Computed values

Crystal	System	Functional	Remark	lg of the reactive collision probability at the surface at 250 °C
TiN(100) (clean surface)	reaction Mo(NtBu)2(NMe2)2 → Mo(NtBu)2(NMe2)* + NMe2* (Mo(NtBu)2(NMe2)2 = bis(tert-butylimido)bis(dimethylamido)molybdenum) at a full inhibitor layer of butanal (bound by butanal → C4H7O* + ½ H2; 5.6 per nm²), cell footprint 1.78 nm², gas pressure set to 10 Pa	transition-state theory on optB88-vdW//r2SCAN+rVV10	not checked against measurements; from a constrained structure, not a true saddle; the inhibitors move aside, over an unknown barrier; with estimated vibrations	-46.5